DFT results

Task: estimate the HSE06 result for Rb2GeSb2 in Ibam.
Answer: calculated direct band gap 1.158 eV, G_VRH 7.43 GPa, Young's modulus (Voigt–Reuss–Hill average) 19.24 GPa, Voigt-Reuss-Hill Poisson ratio ν_VRH 0.295, polycrystalline longitudinal sound velocity 2.538 km s⁻¹ and isotropic aggregate VS 1.369 km s⁻¹

Q: What does PBE0 give for KLi2AsI6 in R-3?
A: The calculated direct band gap is 4.186 eV.